Computed values

## adsorbate-free Mo(110), band of the torsion of CH3 bonded to C (3 modes per cell) at the reacting site after the step SiH3(NiPr2) → SiH3* + NiPr2*, 1.1 nm² surface cell
DFT (PBEsol) results
remark: such values missed their lab check in r2SCAN+rVV10; the product may have lower forms
intensity-weighted ⟨ν̃_harm⟩: 309 1/cm

## amorphous In-Ga-Zn-O (In:Ga:Zn = 1:2:1), O atom (bonded to 1 In, 1 Ga and 2 Zn; 2.68 Å from the defect) at interstitial H (charge -1; as H on metal; nearest metals Ga at 1.6 Å, Zn at 2.6 Å, Ga at 2.8 Å, Zn at 2.9 Å and In at 3.0 Å)
r2SCAN meta-GGA results
remark: such values missed their lab check; a learned potential made the glass; usually not the lowest form at this charge; includes a lasting rearrangement of the glass
¹⁷O quadrupole coupling constant (C_Q): -3.03 MHz
EFG asymmetry parameter η: 0.70

## bare w-ZnO(10-10), ordered monolayer of the carboxylic acid C8H8O2 (R-COOH → RCOO* + H*, R = benzyl, H* on a surface anion), 3.98 molecules/nm², 2 per cell
r2SCAN+rVV10 on rev-vdW-DF2 geometries results
remark: this kind of calculation missed its lab check; such changes were mostly too negative
coating-induced work function change Δφ from the vacuum level shift under flat-band conditions: -0.36 eV

## outward diffusion of O at the Mo/Si-terminated tetragonal MoSi2(110) surface, the most weakly bound atom of an adsorbed layer of 5.6 O atoms/nm² (3 per cell), with the others left on the surface, from its most stable site 2.15 to 4.3 Å deep to that up to 2.15 Å deep
rev-vdW-DF2 + harmonic transition-state theory results
remark: not checked against measurements
base-10 logarithm of the rate constant in s⁻¹ at 200 °C: 4.8
base-10 logarithm of the rate constant in s⁻¹ at 300 °C: 6.2
base-10 logarithm of the rate constant in s⁻¹ at 400 °C: 7.3